Computed values

[r2SCAN] trigonal GeHfS₈Si₂ (P3m1) (remark: doubtful: the result may have an error that comes from the set-up or the analysis): d_avg (S site to first-shell neighbours) = 2.177 Å